Computed values

Within hybrid DFT (HSE06), ZrTa2Ru4Ga (C2/m) is found to have a calculated bandgap of 0.0 eV. Measurements on PrNi5 (P6/mmm) find a band gap of 0 eV (hexagonal, a metal, no gap). Within PBEsol+DMFT, PrNi5 (P6/mmm) (remark: 4f levels left out) is found to have a calculated bandgap of 0.0 eV. The (110) surface of La2STe2 (Cmc21) (8.7 Å thick film) was studied in N12-SX, where its calculated bandgap equals 1.8 eV. Within hybrid DFT (HSE06), the (110) surface of Sr2Ni3 (Cmce) (6.7 Å thick film) is found to have a calculated bandgap of 0.0 eV. The (100) surface of CdZn4O5 (I-4) (14.7 Å thick film) was studied in hybrid DFT (HSE06), where its calculated bandgap equals 2.1 eV. Hf2TiSe4Te2 (C2/m) was studied in HSE06+D3(BJ), where its calculated bandgap equals 0.0 eV. Within HISS, the (10-10) surface of Cs2Sb2Al2O7 (P-3m1) (9.9 Å film) is found to have a calculated bandgap of 2.6 eV. Within DFT (r2SCAN), MgBe3C4N8 (I222) is found to have a calculated bandgap of 4.4 eV.